{"compound": "amorphous InGaZnO4", "system": "O atom (bonded to 2 In, 1 Ga and 1 Zn; to 1 In, 1 Ga and 1 Zn without the defect; 3.51 Å from the defect) at an O vacancy (charge +2; the missing O was bonded to 1 In, 1 Ga and 2 Zn; nearest metals Zn at 1.9 Å, Ga at 2.1 Å, Zn at 2.5 Å, In at 3.0 Å and Ga at 3.1 Å)", "method": "r²SCAN", "remark": "such values missed their lab check; a learned potential made the glass; the sign means little, as η is near 1", "quadrupole coupling C_Q of ¹⁷O [MHz]": -3.06, "field-gradient asymmetry η": 0.97}